single Cd atom on freestanding pristine graphene, adsorbed state, relaxed | r2SCAN+rVV10 (remark: this method missed its lab check) | out-of-plane distance from the centre plane of the sheet 3.36 Å
single-atom Mo on a suspended graphene monolayer with a 21.8° misorientation tilt grain boundary built from pentagons and heptagons, adsorbed state, relaxed | r2SCAN+rVV10 (remark: this method missed its lab check) | out-of-plane distance from the centre plane of the sheet 2.25 Å